Computed values

At the optB88-vdW//r²SCAN+rVV10 level, MoO2Cl2 adsorbed on a full inhibitor layer of pivalic acid (bound by tBuCOOH → C5H9O2* + ½ H2; 3.9 per nm²), less one molecule per cell, on clean TiN(100) (slab cell with a surface area of 1.78 nm²) (remark: not checked against measurements; it binds more strongly between the inhibitors; the adsorbed precursor is ionized, so this holds only at about one per cell) shows a molecular adsorption energy (negative if bound) of -0.80 eV. At the r²SCAN+rVV10 level, tetrakis(dimethylamido)hafnium adsorbed on a full inhibitor layer of butanal (bound by butanal → C4H7O* + H*; 3.8 per nm²), less one molecule per cell, on bare TiSi2 (C54) (001) (slab cell with a surface area of 1.57 nm²) (remark: not checked against measurements; the inhibitors move aside, over an unknown barrier; the slab has a lower form) shows a molecular adsorption energy (negative if bound) of -1.02 eV. At the ωB97M-V//r²SCAN+rVV10 level, dicarbonyl(cyclopentadienyl)(ethyl)ruthenium adsorbed on a-SiO2 with an OH site density of 4.1 sites/nm² (slab cell with a surface area of 1.45 nm²) (remark: not checked against measurements; one patch of a glass that a learned potential made; the slab has a lower form) shows a molecular adsorption energy (negative if bound) of -1.03 eV. At the RPBE//r²SCAN+rVV10 level, trihydrido(trimethylamine)aluminium adsorbed on bare ruthenium(0001) (slab cell with a surface area of 1.01 nm²) (remark: not checked against measurements) shows a molecular adsorption energy (negative if bound) of -2.95 eV. According to optB88-vdW//r²SCAN+rVV10, isopropoxodimethylaluminium adsorbed on a full inhibitor layer of bis(dimethylamino)dimethylsilane (bound by SiMe2(NMe2)2 + H* → SiC4H12N* + C2H7N; 1.8 per nm²), less one molecule per cell, on amorphous Al2O3 with 7.2 OH per nm² (1.11 nm² cell) (remark: not checked against measurements; one patch of a glass that a learned potential made; the slab has a lower form) has a molecular adsorption energy (negative if bound) of -2.53 eV. According to r²SCAN+rVV10, Mo(CO)6 adsorbed on a full inhibitor layer of butanoic acid (bound by nPrCOOH + NH2* → C4H7O2* + NH3; 4.3 per nm²), less one molecule per cell, on amorphous Si3N4 with 4.3 NH2 and 4.3 NH per nm² (1.16 nm² cell) (remark: not checked against measurements; one patch of a glass that a learned potential made; the slab has a lower form) has a molecular adsorption energy (negative if bound) of -0.65 eV. At the r²SCAN+rVV10 level, tetrakis(dimethylamido)hafnium adsorbed on a full inhibitor layer of ethanethiol (bound by EtSH → C2H5S* + ½ H2; 6.1 per nm²) on bare tungsten(110) (slab cell with a surface area of 1.48 nm²) (remark: not checked against measurements) shows a molecular adsorption energy (negative if bound) of -0.55 eV. At the optB88-vdW//r²SCAN+rVV10 level, MoCl5 adsorbed on a full inhibitor layer of acetylacetone (enol) (bound by Hacac + OH* → C5H7O2* + H2O; 3.1 per nm²), less one molecule per cell, on a-Ta2O5 with an OH site density of 4.7 sites/nm² (slab cell with a surface area of 1.27 nm²) (remark: not checked against measurements; one patch of a glass that a learned potential made; the slab has a lower form) shows a molecular adsorption energy (negative if bound) of -1.54 eV. At the optB88-vdW//r²SCAN+rVV10 level, Hf(NO3)4 adsorbed on a full inhibitor layer of aniline (bound by aniline → C6H6N* + ½ H2; 5.4 per nm²) on bare copper(111) (slab cell with a surface area of 1.48 nm²) (remark: not checked against measurements) shows a molecular adsorption energy (negative if bound) of -0.67 eV. According to rev-vdW-DF2//r²SCAN+rVV10, H2 adsorbed on a full inhibitor layer of hexafluoroacetylacetone (enol) (bound by Hhfac → C5HO2F6* + ½ H2; 2.6 per nm²) on bare molybdenum(110) (slab cell with a surface area of 1.54 nm²) (remark: r2SCAN+rVV10 missed its lab check on layers' densities and losses) has a molecular adsorption energy (negative if bound) of -0.35 eV. At the optB88-vdW//r²SCAN+rVV10 level, MoO2Cl2 adsorbed on a full inhibitor layer of butanethiol (bound by BuSH + OH* → C4H9S* + H2O; 5.2 per nm²), less one molecule per cell, on a-InGaZnO4 with an OH site density of 6.9 sites/nm² (slab cell with a surface area of 1.16 nm²) (remark: not checked against measurements; one patch of a glass that a learned potential made; the slab has a lower form) shows a molecular adsorption energy (negative if bound) of -0.65 eV. According to optB88-vdW//r²SCAN+rVV10, acetic acid adsorbed on AlN(0001) with 3/4 ML NH2 and 1/4 ML NH3 on the top-layer Al atoms (slab cell with a surface area of 1.00 nm²) (remark: not checked against measurements; the polar slab has an unscreened field) has a molecular adsorption energy (negative if bound) of -0.61 eV. At the optB88-vdW//r²SCAN+rVV10 level, RuO4 adsorbed on Cu2O(100) with 5.6 bridging OH per nm² (a model of copper's native oxide) (1.43 nm² cell) (remark: not checked against measurements; an electron probably moves on adsorption; its electronic state is in doubt) shows a molecular adsorption energy (negative if bound) of -1.66 eV. At the r²SCAN+rVV10 level, dichlorobis(cyclopentadienyl)hafnium adsorbed on a full inhibitor layer of butanethiol (bound by BuSH + OH* → C4H9S* + H2O; 3.3 per nm²), less one molecule per cell, on a-HfO2 with an OH site density of 6.7 sites/nm² (slab cell with a surface area of 1.19 nm²) (remark: not checked against measurements; one patch of a glass that a learned potential made) shows a molecular adsorption energy (negative if bound) of -0.83 eV. At the optB88-vdW//r²SCAN+rVV10 level, MoCl5 adsorbed on a full inhibitor layer of aniline (bound by aniline + OH* → C6H6N* + H2O; 2.3 per nm²), less one molecule per cell, on hydroxylated (-111) surface of monoclinic ZrO2, with 4.5 bridging OH groups per nm² (slab cell with a surface area of 1.33 nm²) (remark: not checked against measurements; includes a rearrangement of the surface) shows a molecular adsorption energy (negative if bound) of -2.39 eV. According to r²SCAN+rVV10, tricarbonyl(trimethylenemethane)ruthenium adsorbed on a full inhibitor layer of 3-hexyne (bound by hexyne + H* → C6H11*; 2.7 per nm²), less one molecule per cell, on a-TiO2 with an OH site density of 4.1 sites/nm² (slab cell with a surface area of 1.46 nm²) (remark: not checked against measurements; one patch of a glass that a learned potential made) has a molecular adsorption energy (negative if bound) of -0.72 eV.